First-principles data

compound	symmetry	system	theory	remark	work function φ [eV]
HgSnS$_2$(110) slab	P$\bar{1}$	9.2 Å film	HSEsol	doubtful	4.89